{"formula": "CrF3", "sg": "Cmcm", "xc": "r²SCAN+U", "energy of formation [eV per atom]": -3.03, "observed": "CrF3 (hexagonal, R-3c): formation enthalpy = -1159 kJ/mol (298 K)"}
{"formula": "CaO6", "sg": "I-42d, #122", "xc": "r²SCAN", "energy of formation [eV per atom]": -0.74}
{"formula": "LuNiSn", "sg": "P-62m", "xc": "PBE", "energy of formation [eV per atom]": -0.63}
{"formula": "Eu6N3Br2F", "sg": "P-3m1, #164", "xc": "r²SCAN+rVV10", "energy of formation [eV per atom]": -1.87}
{"formula": "BaYO4B", "sg": "P-6m2, #187", "xc": "r²SCAN", "energy of formation [eV per atom]": -3.28}
{"formula": "LaWO3", "sg": "R-3c", "xc": "r²SCAN", "energy of formation [eV per atom]": -2.58}
{"formula": "Ga2Se2S", "sg": "Cc", "xc": "r²SCAN", "energy of formation [eV per atom]": -0.74}
{"formula": "ordered Cs0.5Rb0.5H", "sg": "R-3m, #166", "xc": "r²SCAN+rVV10", "energy of formation [eV per atom]": -0.28}